{"formula": "Mn3Si", "sg": "Pm-3m", "xc": "PW91", "elastic constant C12 [GPa]": 171.1, "elastic constant C44 [GPa]": 135.0, "largest spin moment on one atom [μB]": 1.742, "Poisson's ratio (Hill average)": 0.365, "expt.": "Mn3Si (Heusler type, Fm-3m): ordered moment 0.2 μB (for Mn, Mn II site, approximate)"}
{"formula": "Ta3Al3C5", "sg": "P63/mmc", "case": "-1% uniaxial strain parallel to [1-100]", "xc": "GGA-PBEsol", "lattice constant a [Å]": 3.219, "lattice constant c [Å]": 26.76, "density [g/cm³]": 9.399, "mean distance to the nearest neighbour [Å]": 2.073, "shortest distance from Al to its first shell of neighbours [Å]": 1.864, "longest distance from Al to its first shell of neighbours [Å]": 2.041}
{"formula": "InGaAl2P4", "sg": "P1", "xc": "GGA-PBEsol", "formation energy [eV/atom]": -0.4}
{"formula": "WMoS3Se", "sg": "P3m1", "case": "+3% uniaxial strain along [1-100], other dimensions held", "xc": "PBE+D3(BJ)", "remark": "doubtful", "electron effective mass [m_e]": 0.62}
{"formula": "CoNiSi2", "sg": "Pmn21", "case": "constrained to the PtNiSi2 lattice", "xc": "r²SCAN", "mean distance to the nearest neighbour [Å]": 2.341, "mean distance from the Co site to its 10 nearest neighbours [Å]": 2.585}
{"formula": "demicheleite-(Cl) (BiSCl)", "case": "-1.5% (001) biaxial strain", "xc": "PBE+D3(BJ)", "lowest optical phonon at the zone centre (negative if imaginary) [cm⁻¹]": 32.21, "mean electronic relative permittivity": 7.590, "long-wavelength refractive index (mean over directions)": 2.755}
{"formula": "VPtS4", "sg": "P2/m", "xc": "PBE+D3(BJ)", "density of states within about 0.2 eV of the Fermi level [states/eV per atom]": 0.431, "spin polarisation near the Fermi level [%]": 74.91, "largest spin moment on one atom [μB]": 1.118}
{"formula": "HfPd2Te4Se2", "sg": "P3m1", "case": "+1.6% (0001) biaxial strain", "xc": "rSCAN", "density of states within about 0.2 eV of the Fermi level [states/eV per atom]": 0.442}
{"formula": "beta-Cu2P2O7", "sg": "C2/m", "xc": "GGA-PBE", "calculated band gap [eV]": 0.0}
{"formula": "BaCaTi2O6", "sg": "Cmcm", "xc": "revPBE", "formation energy [eV/atom]": -3.1}
{"formula": "Zn6S2Se3Te", "sg": "P3m1", "xc": "MACE-MPA-0 (machine-learned potential)", "elastic constant C44 [GPa]": 20.40, "Poisson's ratio (Hill average)": 0.311, "longitudinal speed of sound in a polycrystal [km/s]": 4.268, "transverse speed of sound in a polycrystal [km/s]": 2.237, "elastic Debye temperature [K]": 260.2}
{"formula": "Li3LaBi2", "sg": "P-3m1", "case": "-2% biaxial strain in the (0001) plane", "xc": "r2SCAN+D3(BJ)-ATM", "energy relative to the unstrained cell [meV/atom]": 5.958, "mean in-plane stress, positive in tension [GPa]": -2.046}